| formula | symmetry | system | functional | remark | result | measured |
|---|---|---|---|---|---|---|
| WAg | Cmme | - | HSEsol | - | density of states within about 0.2 eV of the Fermi level 0.387 states/eV per atom; mean Fermi velocity 6.648 10⁵ m/s | - |
| CsRbCaH4 | Cmcm | - | r2SCAN | - | hole mass (harmonic mean over directions) 1.329 m_e; energy of mixing from Cs2CaH4 and Rb2CaH4 in the I4/mmm structure 3.678 meV/atom | - |
| La5AlSe8 | I-4, no. 82 | V(Se)[0] center (site 2 of 2), 28-atom host supercell, chemical potentials taken from the elemental phases | SevenNet-0 (machine-learned potential) | - | formation energy 3.17 eV | - |
| In5As2Sb3 | Imm2, no. 44 | - | HISS | - | calculated band gap 0.38 eV | InAs0.4Sb0.6 (alloy, F-43m): optical gap 0.1 eV (298 K, approximate composition of gap minimum; may be raised by Moss-Burstein shift, optical absorption) |
| Pd2Cu3Ga8 | Cmmm, no. 65 | Si(Ga) center (next to 4 Cu, 4 Ga and 2 Pd), 1/16 substitution | r2SCAN | - | change in volume per atom -0.542 % | - |
| In2Ga2PSb3(11-20) surface | P3m1, no. 156 | thickness t = 8.7 Å | HISS+SOC | - | ionization energy 5.25 eV | - |
| Ni2In3 | P-3m1, no. 164 | - | r²SCAN+SOC | - | density of states within about 0.4 eV of the Fermi level 0.333 states/eV per atom | - |
| Mg2Pb3Se3Te2 | Imm2, no. 44 | - | r2SCAN | doubtful | electron effective mass 0.24 electron masses | - |
| Ti6C3O2 | C2/m | - | HSE06 | - | volume 10.6 Å³ per atom | - |
| Mg2Th | Fd-3m | Er substituting for Th, 1 in 8 | PBEsol | - | spin polarisation near the Fermi level -16.72 %; net spin moment of the cell 2.419 μB; largest spin moment on one atom 2.463 μB | - |
| Cr4AlTe8 | F-43m | (001) surface, 16.6 Å film | PBEsol | - | magnetic moment 0.84 μB per atom | - |
| MgGa2SiN4 | I-42m | (100) surface, 6.8 Å film | r2SCAN | doubtful: the gap is so narrow that the bands may be crossed or inverted | calculated band gap 0.12 eV | - |